DFT results

Ag2InTe3 [C2/m] | r2SCAN+rVV10 | volume per atom: 32.4 Å^3/atom
ZnGa₂GeN₄ [I-42m] | HSE06 with spin-orbit coupling where it matters, averaged at 300 K, over all directions | direction-averaged hole mass from HSE06: 0.91 m_0
Ca₄Al₂Si₂O₁₁ [C2] | DD-RSH-CAM | calculated energy band gap: 8.38 eV
Er₄C₂O [R-3m], (0001)-oriented surface | r2SCAN+D4 | work function: 4.12 eV